DFT results

Q: What does HSE06 hybrid DFT give for a Li–vacancy defect pair (Li$_{\mathrm{Zn}}$–Va$_{\mathrm{O}}$) in InGaZnO$_{4}$ (P2/m) (cation-ordered cell, O site with 3 In + 1 Zn neighbours and average bond length 2.12 Å, M = 1 μB at charge 0, M = 0 μB at charge -1) (remark: one charge is never the lowest (negative U))?
A: The trap level E$_{t}$ − E$_{v}$ (−/0) is 2.86 eV and the trap depth E$_{c}$ − E$_{t}$ (−/0) is 0.16 eV.